Calculated properties

Sr2MgCu (space group P4mm) (on the lattice of Sr2MgAg) was studied in DFT (PBEsol), where its theoretical band gap equals 0.00 eV.